First-principles data

Within r²SCAN+rVV10, a gain peak (mostly the O-H stretch of weakly hydrogen-bonded OH bonded to Si; the lower in wavenumber of 2 such) in the infrared difference spectrum (after less before, reacting groups only, field normal to the surface, 20 cm-1 line width) of the step Zn-O-H* + HfCl4 → Zn-O-HfCl3* + HCl (earlier: ZnMe2 binds at O-H and loses Me as CH4, then H2O replaces the grafted group's Me with OH, releasing CH4) on Q³ α-cristobalite SiO2(101) surface (4.9 SiOH nm⁻²) (cell area 1.6 nm²) (remark: such values missed their lab check in r2SCAN+rVV10; the product may have lower forms) is found to have a harmonic normal-mode frequency of 3706 cm⁻¹.